Calculations on Y4GeBi2Se in P2/m, #10 with r2SCAN+rVV10 yield an ε″ (interband, 3 eV) of 11 and an ε″ (interband, 5 eV) of 9.1.

Calculations on MgHfNi2 in P4/mmm, #123 with DFT (r2SCAN) yield an ε″ (interband, 0.5 eV) of 51, an ε″ (interband, 0.75 eV) of 21, an ε″ (interband, 1 eV) of 16, an ε″ (interband, 1.25 eV) of 13, an ε″ (interband, 1.5 eV) of 9.9 and an ε″ (interband, 2 eV) of 10.

With DFT (r2SCAN), we obtain for CaSc2AlO in P4/mmm, #123 an ε″ (interband, 0.5 eV) of 0.75, an ε″ (interband, 0.75 eV) of 1.3, an ε″ (interband, 1 eV) of 13, an ε″ (interband, 1.25 eV) of 18, an ε″ (interband, 1.5 eV) of 24 and an ε″ (interband, 2 eV) of 25.

With DFT (r2SCAN), we obtain for LaCuIn in P-62m an ε″ (interband, 0.5 eV) of 54, an ε″ (interband, 0.75 eV) of 40, an ε″ (interband, 1 eV) of 41, an ε″ (interband, 1.25 eV) of 39, an ε″ (interband, 1.5 eV) of 27 and an ε″ (interband, 2 eV) of 25.

With DFT (r2SCAN), we obtain for BaNiPdGe2 in I-4m2, #119 an ε″ (interband, 3 eV) of 8.4 and an ε″ (interband, 5 eV) of 6.6.

Calculations on Ca2Zn5In in Cmcm with DFT (r2SCAN) yield an ε″ (interband, 0.5 eV) of 100, an ε″ (interband, 0.75 eV) of 65, an ε″ (interband, 1 eV) of 48, an ε″ (interband, 1.25 eV) of 31, an ε″ (interband, 1.5 eV) of 21 and an ε″ (interband, 2 eV) of 15.

Calculations on Ba3Rh4Ge4 in I-43m, #217 with DFT (r2SCAN) yield an ε″ (interband, 0.5 eV) of 65, an ε″ (interband, 0.75 eV) of 50, an ε″ (interband, 1 eV) of 29, an ε″ (interband, 1.25 eV) of 20, an ε″ (interband, 1.5 eV) of 15 and an ε″ (interband, 2 eV) of 13.

With r2SCAN+rVV10, we obtain for La3RhSe2 in I4/mmm, #139 an ε″ (interband, 3 eV) of 8.0 and an ε″ (interband, 5 eV) of 9.2.